Measurements on unstrained MnPd (P4/mmm) find a band gap of 0 eV (metallic, no gap). At the LDA level, B2 MnPd (-1% biaxial strain in the (110) plane) (remark: not the ground state) shows a theoretical band-gap energy of 0.00 eV. Measurements on unstrained HfO2 (monoclinic, P21/c) find a band gap of 5.7 eV. At the r²SCAN level, HfO2 in P4_2/nmc, No. 137 (-3% biaxial strain in the (110) plane) shows a theoretical band-gap energy of 5.03 eV. According to HSE, Ni3In2Ge in P6/mmm (-2.4% biaxial strain in the (11-20) plane, other dimensions held) has a theoretical band-gap energy of 0.00 eV. According to rMS-RPBEl, AsB2P in P-4m2, No. 115 (-1.2% uniaxial strain along [100]) has a theoretical band-gap energy of 1.16 eV. At the HSE level, Ba2Sr2AsSbBr2 in P2/m shows a theoretical band-gap energy of 1.59 eV. At the LAK level, AgScSiSn in Pmmm, No. 47 shows a theoretical band-gap energy of 0.00 eV. At the HSE level, Al2Ga2O8Si in C2/m, No. 12 shows a theoretical band-gap energy of 5.36 eV. According to HSE, AsGa2In2P3 in Cmm2, No. 35 has a theoretical band-gap energy of 1.48 eV. Measurements on unstrained NbAl3 (phase not stated) find a band gap of 0 eV (metallic, no gap). According to optB88-vdW, D022 NbAl3 in I4/mmm (-2.4% biaxial strain in the (110) plane) has a theoretical band-gap energy of 0.00 eV. As measured, PdSe2 (orthorhombic, Pbca) has a band gap of 0.4 eV (polycrystal, thermal gap, p-type). According to HSE, 1T-PdSe2 in P-3m1, No. 164 (at 15 GPa) has a theoretical band-gap energy of 0.00 eV. According to GGA-PBEsol, C5Sc8Si in I-4, No. 82 has a theoretical band-gap energy of 0.00 eV. At the r²SCAN level, BeCd3SeTe3 in R3m, No. 160 shows a theoretical band-gap energy of 1.49 eV. At the LDA level, wurtsalt N2ZnZr shows a theoretical band-gap energy of 2.08 eV. At the GGA-PBEsol level, Cs2SnCl5I in I4mm (on the lattice of Cs2GeCl5I) shows a theoretical band-gap energy of 1.38 eV. At the SCAN level, MoSi in P213 shows a theoretical band-gap energy of 0.00 eV. According to PBEsol+D3(BJ), KGeAs in R3m has a theoretical band-gap energy of 0.35 eV. According to GLLB-SC, monoclinic BaCO3 in P21/m has a theoretical band-gap energy of 8.25 eV. Experimentally, AsFeSe (P21/c) has a band gap of 0.6 eV (arsenopyrite type, ceramic, thermal gap, from resistivity at 600-900 K, resistivity vs temperature). According to HSE, arsenopyrite-type AsFeSe has a theoretical band-gap energy of 1.28 eV. At the HSE03+SOC level, Ag2RuW in Ama2, No. 40 shows a theoretical band-gap energy of 0.00 eV. According to HSE, Au2Ba3Br2O4Sr in Cm, No. 8 (on the lattice of Ba3SrAu2O4I2) has a theoretical band-gap energy of 3.65 eV. At the LDA level, NaAg3ZrTe4 in P-43m shows a theoretical band-gap energy of 1.40 eV. At the DD-PBE0 level, LuN3W in Pm, No. 6 shows a theoretical band-gap energy of 1.44 eV. At the HSE level, Al5Sb3Se3 in Pmm2, No. 25 shows a theoretical band-gap energy of 1.50 eV. According to HSE, NiO2F2 in P-1 has a theoretical band-gap energy of 2.17 eV. At the LAK level, L12 Ni3Pd in Pm-3m shows a theoretical band-gap energy of 0.00 eV. At the r²SCAN-L level, Ni2Sc3Zn in P4/mmm, No. 123 (+2.4% biaxial strain in the (100) plane, other dimensions held) shows a theoretical band-gap energy of 0.00 eV. Experimentally, TeZn (F-43m) has a band gap of 2.26 eV (298 K). At the DD-RSH-CAM level, TeZn shows a theoretical band-gap energy of 2.41 eV. According to DD-r²SCANH, Ba3AsBr3 in Pm-3m has a theoretical band-gap energy of 2.32 eV. According to HSE, Cl3Cs2FH2 in Fmm2, No. 42 (+2.4% uniaxial strain along [100], other dimensions held) has a theoretical band-gap energy of 6.04 eV. At the r²SCAN+SOC level, C2Ge2Si3 in R3m, No. 160 (at 6 GPa) shows a theoretical band-gap energy of 0.00 eV. According to HSE, NiAs-type CuSn in P6_3/mmc, No. 194 (-1.2% biaxial strain in the (10-10) plane) has a theoretical band-gap energy of 0.00 eV. According to r²SCAN0, AlNaSe2 in R3m, No. 160 has a theoretical band-gap energy of 3.41 eV.